First-principles data

When an O atom (bonded to 1 In, 1 Ga and 1 Zn; 2.72 Å from the defect) at an O vacancy holding one H (charge +1; as H on metal; the missing O was bonded to 2 In and 1 Ga; nearest metals Ga at 1.8 Å, In at 2.3 Å, In at 2.4 Å, Ga at 3.3 Å and Zn at 3.4 Å) in amorphous InGaZnO₄ with a low mass density of 4.75 g cm⁻³ is calculated with LAK on r2SCAN geometries (remark: such values missed their lab check; a learned potential made the glass), the NQCC C_Q for ¹⁷O is 4.62 MHz.